With DFT (PBEsol), we obtain for Ba₂GeNAs(010) (P2₁/m, no. 11) (6.3 Å film) an E_surf of 0.49 J/m².

With LAK, we obtain for the (101) surface of CdO (I4/m) (10.4 Å film) (remark: doubtful: it includes the strain energy of another functional's geometry) an E_surf of 0.66 J/m². In the lab, CdO (Fm-3m) shows a mean surface energy of 0.5 J/m² (rough surface enthalpy from heat of dissolution of powder, heat of solution calorimetry).

With HSE06 hybrid DFT, we obtain for L12 VRh₃(111) (4.3 Å film) (remark: doubtful: it includes the strain energy of another functional's geometry) an E_surf of 2.41 J/m².

With DFT (PBEsol), we obtain for the (11-20) surface of V3Ru3Ga2 (R3m) (8.4 Å film) an E_surf of 2.45 J/m².